{"formula": "MgSnF6", "sg": "R-3", "xc": "r2SCAN+D3(BJ)", "lowest optical-branch frequency at the BZ center (negative for an imaginary mode) [cm-1]": 126.5, "orientationally averaged electronic relative permittivity εr,∞": 2.057, "zero-frequency electronic refractive index (directional average)": 1.434, "birefringence (ne − no)": 0.004}